{"compound": "substrate-free HfO2 film 6 cation layers thick, cut parallel to the (001) plane of the monoclinic P21/c crystal", "system": "2×1 cell, bare, doped with 1 La for Hf and 1 interstitial H per 53 Å² cell, dopants in the second cation layer", "method": "r2SCAN on r2SCAN+rVV10 geometries", "remark": "not checked against measurements; includes a lasting rearrangement of the host; includes a move of the H to the surface", "solution energy (taking up hexagonal La2O3 and H2O and giving off monoclinic HfO2) [eV per La]": 0.284, "change on doping in the vacuum-level step (face near the dopants minus far face) [eV]": -0.22}